Simulation summary

According to PBEsol, the band of the O-H stretch of weakly hydrogen-bonded OH bonded to Si (the lower in wavenumber of 2 such; 2 modes per cell) at the reacting site before the step O-H* + SiMe3(NC4H8) → O-SiMe2(NC4H8)* + CH4 on (101) surface of α-cristobalite SiO<sub>2</sub> with 4.9 Q³ silanols/nm² (supercell cross-section 1.6 nm²) (remark: such values missed their lab check in r2SCAN+rVV10) has an intensity-weighted band centre (harmonic) of 3492 cm^-1.